DFT results

| Formula | Symmetry | Case | Theory | Remark | Result |
|---|---|---|---|---|---|
| interstitial F at the coincidence interface of B20 CoSi(001) with O-terminated α-quartz SiO2(0001) | - | solute coverage 1 atom per 1.54 nm², 8:7 coincidence cell, 0° rotation, SiO<sub>2</sub> strained 2.9% and 1.8% | RPBE | not checked against measurements; an idealized interface, with no sites tried inside the SiO2; the partner has distorted; the host has moments that may be an artifact; the interface was relaxed in a higher electronic state | segregation energy from an interstitial site in bulk CoSi (negative if bound) (most stable site) -5.72 eV |
| amorphous gallium zinc oxide with an atomic Ga:Zn ratio of 1:2 | - | Zn atom (neighbours O at 1.90, 1.97, 2.03 and 2.08 Å; nearest metal Zn at 2.99 Å; 3.94 Å from the defect) at interstitial H (charge 0; as H on metal; nearest metals Zn at 1.7 Å, Zn at 1.8 Å, Zn at 1.9 Å, Zn at 2.8 Å and Zn at 3.5 Å) | r²SCAN | a learned potential made the glass; the structure isn't a minimum in HSE06; the isotropic part lacks core polarization; this form is never the stable one in HSE06 | isotropic ⁶⁷Zn hyperfine coupling -8.1 MHz; principal ⁶⁷Zn hyperfine value (smallest in size) -4.7 MHz; principal ⁶⁷Zn hyperfine value (middle in size) -9.4 MHz; principal ⁶⁷Zn hyperfine value (largest in size) -10.1 MHz |
| dissociation of NiS⁺ into Ni and S⁺ in the gas phase | - | - | ωB97M-V//ωB97X-D3(BJ) | not checked against measurements | dissociation energy at 0 K 5.16 eV |
| hexagonal TiS | No. 187 | after r2SCAN structural relaxation | LAK | - | product ρλ of resistivity and mean free path (constant mean free path, along a) 93.0 ×10⁻¹⁶ Ω m²; product ρλ of resistivity and mean free path (constant mean free path, along c) 91.9 ×10⁻¹⁶ Ω m²; product ρλ of resistivity and mean free path (constant mean free path, from the conductivity's mean over directions) 92.6 ×10⁻¹⁶ Ω m² |
| hydroxylated monoclinic HfO2(-111), with 2.3 terminal OH and 2.3 bridging OH per nm² | - | reaction O-H* + RuCp2 → O-Ru(C5H5)* + CpH (first ligand exchange), 1.31 nm² cell | rev-vdW-DF2//r2SCAN+rVV10 | r2SCAN+rVV10 missed its lab check on barriers; the reference surface relaxed to a lower form | activation barrier (from the adsorbed state) 1.80 eV; transition-state energy (relative to the separated reactants) 1.16 eV; reverse barrier (from the adsorbed products) 0.46 eV; overall barrier (largest rise from any state to a later one, desorption included) 2.75 eV |
| a-InGaZnO<sub>4</sub> at a low density of 4.75 g/cm³ | - | O atom (bonded to 2 In and 1 Ga at 1.82 to 2.15 Å), defect-free, melt-quenched sample 2 | LAK on r2SCAN geometries | such values missed their lab check; a learned potential made the glass | quadrupole coupling C_Q of ¹⁷O 4.63 MHz |
| Hf(NMe2)4 adsorbed on hydroxylated monoclinic ZrO2(-111), with 4.5 bridging OH per nm² | - | coverage 0.75 per nm², intact | ωB97M-V//r2SCAN+rVV10 | not checked against measurements; a bond of the surface opens | adsorption energy (negative if bound) -3.26 eV |
| hcp Re bicrystal boundary of symmetric tilt type, GB plane (30-32), tilt axis [1-210] | - | - | PBEsol + SOC + Landauer transport | the same calculation in r2SCAN missed its lab check | specific resistance 1.22 fΩ m²; mean electron reflection probability 54.1 %; Landauer conductance per area 0.4421 ×10¹⁵ S/m² |